First-principles data

1. Mn3Co (P4/mmm): r²SCAN mean Bader basin volume (Mn) 12.9 Å³, mean Bader basin volume (Co) 13.7 Å³
2. Sc6CoSn2 (P-62m): r²SCAN mean Bader basin volume (Sc) 14.0 Å³, mean Bader basin volume (Co) 34.4 Å³, mean Bader basin volume (Sn) 39.5 Å³
3. CaRb₂CsCl₅ (No. 71): r2SCAN+rVV10 mean Bader basin volume (Cs) 40.9 Å³, mean Bader basin volume (Rb) 28.3 Å³, mean Bader basin volume (Ca) 12.5 Å³, mean Bader basin volume (Cl) 36.0 Å³
4. Pt₇Rh₄W (No. 2): r²SCAN mean Bader basin volume (W) 12.3 Å³, mean Bader basin volume (Rh) 13.7 Å³, mean Bader basin volume (Pt) 15.7 Å³
5. Ti₃HfCN₃ (No. 221): r²SCAN mean Bader basin volume (Hf) 10.1 Å³, mean Bader basin volume (Ti) 8.0 Å³, mean Bader basin volume (C) 13.2 Å³, mean Bader basin volume (N) 11.5 Å³
6. C₆H₃I₃ (No. 19): r2SCAN+rVV10 mean Bader basin volume (C) 11.1 Å³, mean Bader basin volume (H) 6.6 Å³, mean Bader basin volume (I) 44.5 Å³
7. ZnTiS₃O₁₂ (No. 161): r²SCAN mean Bader basin volume (Zn) 8.7 Å³, mean Bader basin volume (Ti) 6.9 Å³, mean Bader basin volume (S) 3.4 Å³, mean Bader basin volume (O) 15.6 Å³
8. ScTeCl (No. 59): r2SCAN+rVV10 mean Bader basin volume (Sc) 11.1 Å³, mean Bader basin volume (Te) 41.1 Å³, mean Bader basin volume (Cl) 33.2 Å³
9. Mo₃P₂ (No. 62): r²SCAN mean Bader basin volume (Mo) 13.8 Å³, mean Bader basin volume (P) 15.1 Å³
10. InAuCuZr (No. 216): r²SCAN mean Bader basin volume (Zr) 14.3 Å³, mean Bader basin volume (Cu) 16.2 Å³, mean Bader basin volume (Au) 23.2 Å³, mean Bader basin volume (In) 18.2 Å³
11. YNiIn2 (Cmcm): r²SCAN mean Bader basin volume (Y) 16.7 Å³, mean Bader basin volume (Ni) 18.0 Å³, mean Bader basin volume (In) 23.8 Å³
12. FeMnMg₃₀O₃₂ (No. 47): r2SCAN+U mean Bader basin volume (Mg) 4.5 Å³, mean Bader basin volume (Mn) 9.0 Å³, mean Bader basin volume (Fe) 9.0 Å³, mean Bader basin volume (O) 14.0 Å³